First-principles data

| formula | system | functional | remark | energy of the transition state less that on the clean surface, both relative to the gas [eV] |
|---|---|---|---|---|
| the reaction MoH2Cp2* → MoH2(Cp)* + (Cp)* on Mo(110) precovered with 6.8 O per nm² | 1.75 nm² cell | r2SCAN+rVV10//rev-vdW-DF2 | the same calculation in rev-vdW-DF2 missed its lab check on clean surfaces' barriers; the clean surface was searched harder than the layer; the clean surface's value is doubtful | 1.40 |
| reaction Ru(C6H6)(chd)* → Ru(cyclo[CH2CHCHCHCHCH])(C6H6)* + H* on Ru(0001) precovered with 10.1 H per nm² | 1.59 nm² cell, chd: 1,3-cyclohexadiene | RPBE//rev-vdW-DF2 | the search may have missed a lower arrangement of the layer | 0.21 |